According to ωB97M-V without VV10//ωB97X-D3(BJ), gaseous Ni(MeCp)(allyl) (name: (allyl)(methylcyclopentadienyl)nickel) (remark: not checked against measurements) has an electronic contribution to the mean static polarizability of 19.0 Å³.
At the ωB97M-V without VV10//ωB97X-D3(BJ) level, gaseous Al(SiH3)Cl (name: chloro(silyl)aluminium) (remark: not checked against measurements) shows an electronic contribution to the mean static polarizability of 12.8 Å³.
At the ωB97M-V without VV10//ωB97X-D3(BJ) level, gaseous SnCl2(PMe3) (name: dichloro(trimethylphosphine)tin) (remark: not checked against measurements) shows an electronic contribution to the mean static polarizability of 20.6 Å³.
At the ωB97M-V without VV10//ωB97X-D3(BJ) level, gaseous SnI (name: tin monoiodide) (remark: not checked against measurements) shows an electronic contribution to the mean static polarizability of 12.8 Å³.